First-principles data

We ran GGA-PBEsol on YScInN3 [Imm2, orthorhombic] and found that its shear modulus (Hill average) is 105.2 GPa, its Young's modulus (Hill average) is 264.5 GPa, its Poisson's ratio (Hill average) is 0.257, its longitudinal speed of sound in a polycrystal is 7.132 km/s and its transverse speed of sound in a polycrystal is 4.077 km/s. We ran GGA-PBEsol on ZnHg3Se4 [I-42m] and found that its shear modulus (Hill average) is 17.13 GPa, its Young's modulus (Hill average) is 46.53 GPa, its elastic constant C11 is 67.46 GPa, its elastic constant C12 is 48.21 GPa, its elastic constant C13 is 48.17 GPa and its elastic constant C33 is 67.18 GPa. We ran GGA-PBEsol on ordered Ba2SiSe1.5S2.5 [P1, triclinic] and found that its shear modulus (Hill average) is 15.36 GPa, its Young's modulus (Hill average) is 39.38 GPa, its highest zone-centre vibration of the computed cell is 522.3 cm⁻¹, its energy of mixing from Ba2SiSe4 and Ba2SiS4 in the P21/m structure is 17.13 meV/atom, its Poisson's ratio (Hill average) is 0.282 and its longitudinal speed of sound in a polycrystal is 3.392 km/s. When YScIn2N4 [Pmm2, orthorhombic] is calculated with GGA-PBEsol, the shear modulus (Hill average) is 99.40 GPa, the Young's modulus (Hill average) is 251.8 GPa, the Poisson's ratio (Hill average) is 0.267, the longitudinal speed of sound in a polycrystal is 6.741 km/s and the transverse speed of sound in a polycrystal is 3.803 km/s. When FeGa2Al6 [P-62m, hexagonal] is calculated with PET-OMat-S (machine-learned potential), the shear modulus (Hill average) is 30.43 GPa, the Young's modulus (Hill average) is 81.21 GPa, the elastic constant C11 is 148.6 GPa, the elastic constant C12 is 58.71 GPa, the elastic constant C13 is 59.89 GPa and the elastic constant C33 is 97.32 GPa. We ran PET-OMat-S (machine-learned potential) on TiFe2Pb [Fm-3m, cubic] and found that its shear modulus (Hill average) is 76.91 GPa, its Young's modulus (Hill average) is 197.5 GPa, its elastic constant C11 is 240.4 GPa, its elastic constant C12 is 108.4 GPa, its elastic constant C44 is 85.17 GPa and its Poisson's ratio (Hill average) is 0.284. We ran GGA-PBEsol on B2 CsI (at 2 GPa) and found that its shear modulus (Hill average) is 12.44 GPa, its Young's modulus (Hill average) is 31.54 GPa, its elastic constant C11 is 35.81 GPa, its elastic constant C12 is 16.01 GPa and its elastic constant C44 is 14.50 GPa. In the lab, CsI (CsCl type, Pm-3m) at ambient pressure shows a C11 of 24.46 GPa (single crystal, 298 K). In the lab, CsI (Pm-3m) at ambient pressure shows a Young's modulus of 18 GPa and a C44 of 6.2 GPa (single crystal, 293 K, ultrasonic). In the lab, CsI (cubic, Pm-3m) at ambient pressure shows a shear modulus of 7.1 GPa (293 K, polycrystal average from single-crystal data) and a C12 of 6.6 GPa (single crystal, 298 K). When SrSiAs2 [I-42d, tetragonal] is calculated with PET-OMat-S (machine-learned potential), the shear modulus (Hill average) is 16.63 GPa, the Young's modulus (Hill average) is 44.21 GPa, the elastic constant C11 is 105.7 GPa, the elastic constant C12 is 40.21 GPa, the elastic constant C13 is 29.37 GPa and the elastic constant C33 is 37.88 GPa. When AgCu2Pt [I-4m2, tetragonal] is calculated with EAM (force field), the shear modulus (Hill average) is 42.22 GPa, the Young's modulus (Hill average) is 115.0 GPa, the elastic constant C11 is 158.3 GPa, the elastic constant C12 is 123.4 GPa, the elastic constant C13 is 126.5 GPa and the elastic constant C33 is 180.9 GPa. When Ba4ZnBi5 [C2/m, monoclinic] is calculated with PET-MAD-S 1.6 (machine-learned potential), the shear modulus (Hill average) is 15.35 GPa, the Young's modulus (Hill average) is 39.57 GPa, the Poisson's ratio (Hill average) is 0.289, the longitudinal speed of sound in a polycrystal is 2.668 km/s, the transverse speed of sound in a polycrystal is 1.454 km/s and the elastic Debye temperature is 143.7 K. When SrCd5Se6 [C2/m, monoclinic] is calculated with GGA-PBEsol, the shear modulus (Hill average) is 28.52 GPa, the Young's modulus (Hill average) is 74.06 GPa, the highest zone-centre vibration of the computed cell is 183.9 cm⁻¹, the Poisson's ratio (Hill average) is 0.298, the longitudinal speed of sound in a polycrystal is 3.872 km/s and the transverse speed of sound in a polycrystal is 2.075 km/s. When MgNbAl4 [F-43m, cubic] is calculated with MACE-MPA-0 (machine-learned potential), the shear modulus (Hill average) is 70.98 GPa, the Young's modulus (Hill average) is 174.7 GPa, the elastic constant C11 is 198.7 GPa, the elastic constant C12 is 62.64 GPa, the elastic constant C44 is 73.01 GPa and the Poisson's ratio (Hill average) is 0.230.